Simulation summary

r²SCAN gives ordered Mg0.75Cd0.25O in C2/m (remark: without LO-TO splitting) a highest zone-center phonon of 572 cm⁻¹.
LDA gives Mg4CdS5 in I-4m2 an electron effective mass of 0.24 electron masses.